Simulation summary

We ran r2SCAN+D3(BJ)+SOC on monoclinic SrAg₅Al₇ in Cm and found that its density of states within about 0.4 eV of the Fermi level is 0.240 states/eV per atom.

We ran r2SCAN on the tetragonal Ni₄CuAl₃ (110) surface in P4/mmm (t_film = 4.1 Å) and found that its mean distance to the nearest neighbour is 2.407 Å, its distance between the film's outermost nuclei is 2.335 Å and its shortest distance between two atoms is 2.374 Å.

We ran PET-OMAD-S (machine-learned potential) on the (110) surface of YZr2Ga in Cmcm (12.5 Å film) and found that its surface energy is 1.56 J/m².

We ran PBEsol on orthorhombic Ti₄Mn₂Rh₄Au₂Al₃Ga in Fmm2 and found that its volume is 14.0 Å³ per atom.